DFT results

* SiO2/Si0.5Ge0.5(001) strained to Si, Si dangling bond (backed by two Si and one Ge, a model of the Pb1 centre) near the interface, 1.0 Å into the Si0.5Ge0.5 from interface 1, total charge +1, reaction: Si-H + H on an anion → bare Si + H2: HSE (remark: one path at one site in one model; the products have a lower arrangement; this method missed its lab check) energy of the final configuration relative to an isolated uncharged dangling bond, H2 in vacuum and a hole at the valence-band maximum of Si0.5Ge0.5 0.46 eV